DFT results

According to r2SCAN+U, K3Ni2F7 (I4/mmm) has a mean electron effective mass of 4.40 electron masses.